Computed values

1. monoclinic Rb2Na4Zn2O5 in C2/m, no. 12: r2SCAN cell volume per atom 16.9 A^3/atom
2. beta-nickel diarsenide: r2SCAN crystallographic density D_x 7.10 g/cm3, energy relative to the most stable decomposition products -55 meV/atom, atomization energy per atom 3.74 eV/atom, DOS at the Fermi level 0.39 per eV per atom [experimental value: density 7.091 g/cm³ (rammelsbergite, calculated from cell, X-ray)]
3. cubic La3PbO in Pm-3m, no. 221: isotropic Eliashberg theory in r²SCAN r2SCAN superconducting transition temperature from isotropic Eliashberg theory 4.1 K
4. tetragonal CsIr2Bi2 in I4/mmm, no. 139: r2SCAN crystallographic density D_x 10.60 g/cm3, energy relative to the most stable decomposition products 147 meV/atom, atomization energy per atom 3.98 eV/atom, DOS at the Fermi level 0.33 per eV per atom
5. tetragonal ThPtSi3 in I4mm, no. 107: isotropic Eliashberg theory in r²SCAN r2SCAN superconducting transition temperature from isotropic Eliashberg theory 1.8 K
6. orthorhombic LiSn in Imma, no. 74: r2SCAN crystallographic density D_x 5.04 g/cm3, atomization energy per atom 2.73 eV/atom, DOS at the Fermi level 0.271 per eV per atom
7. 2H-tungsten(IV) selenide in P63/mmc, no. 194: r2SCAN CBM effective mass 0.58 m₀
8. hexagonal TiMoS2 in P-6m2, no. 187: r2SCAN formation energy per atom -0.95 eV/atom